| Compound | Symmetry | Theory | Remark | Result |
|---|---|---|---|---|
| LiGaUCl<sub>6</sub> | P-31c, no. 163 | r2SCAN+U shifted to the HSE06 gap | - | direct absorption onset at α = 1 μm⁻¹ 3.00 eV; calculated absorption threshold measured from the band-gap energy 0.15 eV; direct absorption onset at α = 10 μm⁻¹ 4.83 eV; direct contribution to the absorption coefficient at 589 nm 0.00 per μm; ideal solar conversion efficiency of a 0.5 micron thick PV cell without phonon-assisted absorption 3.2 % |
| V<sub>4</sub>CoIr<sub>5</sub> | P4/mmm, no. 123 | r2SCAN meta-GGA | - | σ<sub>abs</sub>/V for a small spherical nanoparticle in water at λ = 400–700 nm 8.1 μm²/μm³; σ<sub>abs</sub>/V for a small spherical nanoparticle in water at λ = 700–1350 nm 4.1 μm²/μm³ |
| K5H3Br2 | C2/m | r2SCAN+rVV10 | - | energy offset between the first and second valence bands 0.11 eV |
| Ta<sub>5</sub>Tc<sub>4</sub>Os | P4/mmm, no. 123 | r2SCAN meta-GGA | - | electron occupation of the 5d subshell per tantalum atom 3.8; centroid of the occupied Ta 5d PDOS (E<sub>F</sub> = 0) -3.47 eV; electron occupation of the 4d subshell per technetium atom 6.2; centroid of the occupied Tc 4d PDOS (E<sub>F</sub> = 0) -3.09 eV; electron occupation of the 5d subshell per osmium atom 6.9; centroid of the occupied Os 5d PDOS (E<sub>F</sub> = 0) -3.99 eV |
| VRhIrGa | I-4m2 | r2SCAN meta-GGA | - | ρ × λ (worst axis) 25.2 ×10⁻¹⁶ Ω m²; degree of transport spin polarisation -15 % |
| La<sub>5</sub>B<sub>2</sub>N<sub>6</sub> | C2/m, no. 12 | r2SCAN meta-GGA | - | elastic modulus c<sub>11</sub> 264 GPa; elastic modulus c<sub>12</sub> 85.4 GPa; elastic modulus c<sub>13</sub> 91.7 GPa; elastic modulus c<sub>22</sub> 205 GPa; elastic modulus c<sub>23</sub> 76.1 GPa; elastic modulus c<sub>33</sub> 250 GPa |
| TaO(PO4) | Pnma | r2SCAN meta-GGA | - | mean Ta Bader volume 8.9 Å3; mean P Bader volume 2.7 Å3; mean O Bader volume 16.5 Å3 |
| K2NaCrBr6 | P21/c | r2SCAN+U+rVV10 | - | minimum Cr–Br interatomic distance 2.52 Å; minimum Na–Br interatomic distance 2.87 Å; minimum K–Br interatomic distance 3.23 Å |
| KNaPdTe2 | Cmc21 | r2SCAN+rVV10 | - | average Bader charge of K 0.77 e; average Bader charge of Na 0.84 e; average Bader charge of Pd -0.26 e; average Bader charge of Te -0.68 e |
| CuMgMn3O8 | Cm | r2SCAN+U | - | absolute value of the nuclear quadrupole coupling constant of magnesium 1.96 MHz; highest nuclear quadrupole resonance frequency of magnesium 0.582 MHz |
| Sc<sub>2</sub>MnGeSi | C2/m, no. 12 | r2SCAN meta-GGA | metallic, and in good metals electrons carry most of the heat | B/G ratio 1.34; longitudinal wave speed c<sub>L</sub> 6.47 km s⁻¹; shear wave velocity 3.95 km s⁻¹; average speed of sound 4.37 km s⁻¹; Debye temperature (Θ<sub>D</sub>) 500 K; κ<sub>L</sub>,min 1.2 W/m-K |
| La<sub>2</sub>Rh<sub>3</sub>IrAs<sub>4</sub> | P-4m2, no. 115 | r2SCAN meta-GGA | - | cell volume per atom 18.6 Å³/atom |
| (NH4)4P4S8·2H2O | Pbam | r2SCAN+rVV10 | - | hole effective mass along the c axis 1.7 m0; b-axis hole mass m<sub>h</sub>,b 3.5 m0; effective mass of holes in the a direction 10 m0 |
| Li<sub>5</sub>CuS<sub>3</sub> | C2/c, no. 15 | r2SCAN meta-GGA | - | hole effective mass along the c axis 0.56 m0; b-axis hole mass m<sub>h</sub>,b 2.1 m0; m<sub>h</sub>* (⊥ bc plane) 17 m0 |
| Ti<sub>4</sub>C<sub>3</sub>N | Pm-3m, no. 221 | r2SCAN meta-GGA | - | partial DOS of Ti 3d states at E<sub>F</sub> per eV and Ti atom 0.30; partial DOS of C 2p states at E<sub>F</sub> per eV and C atom 0.13; partial DOS of N 2p states at E<sub>F</sub> per eV and N atom 0.080 |
| La4GaNTe | Cmcm | r2SCAN+rVV10 | - | electron occupation of the 5d subshell per lanthanum atom 1.9; centroid of the occupied La 5d PDOS (E<sub>F</sub> = 0) -2.03 eV; electron occupation of the 4f subshell per lanthanum atom 0.2; centroid of the occupied La 4f PDOS (E<sub>F</sub> = 0) -1.89 eV; electron occupation of the 4s subshell per gallium atom 1.3; centroid of the occupied Ga 4s PDOS (E<sub>F</sub> = 0) -5.80 eV |